First-principles data

HfZrWMo3 (space group R3m)
functional: DFT-PBEsol
lowest optical phonon frequency at Γ (imaginary shown as negative): 131.3 cm^-1

TiNbO4 (space group Cmmm)
functional: PET-OMat-S (machine-learned potential)
lowest optical phonon frequency at Γ (imaginary shown as negative): 73.84 cm^-1

In2O (space group Pn-3m)
functional: WC
lowest optical phonon frequency at Γ (imaginary shown as negative): -90.55 cm^-1

Ba2ZrSnO6 (space group Fm-3m)
functional: DFT-PBEsol
lowest optical phonon frequency at Γ (imaginary shown as negative): 17.61 cm^-1
mean high-frequency relative permittivity: 4.648
static refractive index n(0) averaged over directions: 2.156
linear birefringence (e-ray index minus o-ray index): 0.000

hexagonal indium monotelluride (space group P-6m2)
functional: PET-MAD-S 1.6+D3(BJ) (machine-learned potential)
lowest optical phonon frequency at Γ (imaginary shown as negative): 18.01 cm^-1

MgCd2ZnSe4 (space group Amm2)
functional: PET-OMAD-S+D3(BJ) (machine-learned potential)
lowest optical phonon frequency at Γ (imaginary shown as negative): 30.33 cm^-1

monoclinic Ni3CoGeSi3 (space group Pm)
functional: SevenNet-l3i5 (machine-learned potential)
lowest optical phonon frequency at Γ (imaginary shown as negative): 135.0 cm^-1

tetragonal lead titanate
functional: DFT-PBE
lowest optical phonon frequency at Γ (imaginary shown as negative): 94.91 cm^-1
mean high-frequency relative permittivity: 6.148
static refractive index n(0) averaged over directions: 2.480
linear birefringence (e-ray index minus o-ray index): -0.065
expt.: electronic permittivity = 7 (300 K), refractive index = 2.75 (tetragonal, at 589 nm)